First-principles data

1. MgO6Zn5 (space group P3m1, trigonal), (0001) in-plane biaxial strain of +2%: HSE06@PBE computed VBM–CBM gap 2.67 eV
2. tetragonal hafnia: GW (G0W0 from PBE) computed VBM–CBM gap 6.16 eV; vs measured: HfO2 (phase not stated): band gap = 6.0 eV (gate dielectric)
3. Ge3O8Si (space group C2/m, monoclinic): PBE computed VBM–CBM gap 1.89 eV
4. SiAsI (space group P3m1): HSE06 (remark: doubtful: the step to a band edge, which was taken from another method's bands, may not hold here) computed VBM–CBM gap 0.00 eV
5. O4SiSn (space group P2_1, monoclinic): HSE06@PBE computed VBM–CBM gap 4.94 eV
6. Al4As2PSb (space group Pm, monoclinic), +2.4% [001] uniaxial strain, lateral dimensions fixed: HSE06 computed VBM–CBM gap 1.32 eV
7. strontium molybdate(IV) (space group Pm-3m, cubic), at 20 gigapascals: WC computed VBM–CBM gap 0.00 eV
8. LiNbO2 (space group P63/mmc): GW (G0W0 from PBE) computed VBM–CBM gap 2.45 eV